Calculated properties

At the transition-state theory on rev-vdW-DF2//r2SCAN+rVV10 (no better than guessing on published processes) level, the initial uptake of HfCl4 after the inhibitor bis(dimethylamino)dimethylsilane (100 Pa; a full layer wherever it stays) on clean (0001) surface of cobalt in comparison with amorphous SiO2 bearing 4.1 OH per square nanometer (precursor supplied at 10 Pa) (remark: this method missed its lab check on sticking probabilities; first steps on ideal surfaces, not a film's selectivity; one patch of a glass that a learned potential made; the slab has a lower form; this approach missed its lab check on selectivity; uptake on Co(0001) may be too high; uptake on SiO2 is rough) shows a log10 of the ratio of the uptake rate on Co(0001) to that on SiO2 at 150 °C of 1.6 and a log10 of the ratio of the uptake rate on Co(0001) to that on SiO2 at 250 °C of 2.2.